Simulation summary

crystal & case & theory & remark & z$_{max}$(molecules) − z$_{max}$(uncoated surface), excluding H atoms [Å] \\
\hline
pristine (0001) face of the α polymorph of Al$_2$O$_3$ & ordered monolayer of the thiol C12H26S (R-SH → RS* + H*, R = dodecyl, H* on a surface anion), 3.41 molecules/nm², 2 per cell & rev-vdW-DF2 & this kind of calculation missed its lab check & 11.7 \\
clean copper (100) surface & ordered monolayer of the alkyne C14H26 (R-C≡CH → RCC* + ½ H2, R = dodecyl), 4.51 molecules/nm², 2 per cell & rev-vdW-DF2 & this kind of calculation missed its lab check & 13.9 \\
clean molybdenum (110) surface & ordered monolayer of the phosphonic acid C12H27O3P (R-PO(OH)2 → RPO3H* + ½ H2, R = dodecyl), 4.09 molecules/nm², 2 per cell & rev-vdW-DF2 & this kind of calculation missed its lab check & 14.4 \\
clean tungsten (110) surface & ordered monolayer of the phosphonic acid C18H39O3P (R-PO(OH)2 → RPO3* + H2, R = octadecyl), 3.54 molecules/nm², 1 per cell & rev-vdW-DF2 & this kind of calculation missed its lab check & 17.3 \\
bare anatase TiO2(101) & ordered monolayer of the sulfonic acid C12H26O3S (R-SO3H → RSO3* + H*, R = dodecyl, H* on a surface anion), 2.58 molecules per nm², 1 per cell & rev-vdW-DF2 & this kind of calculation missed its lab check & 9.3 \\